Computed values

We ran r²SCAN on InVSbF$_{6}$ in P3, trigonal and found that its electron band mass is 0.78 m_e.